## ordered AlSb0.75P0.25 in P-43m
PBEsol results
compression modulus: 60 GPa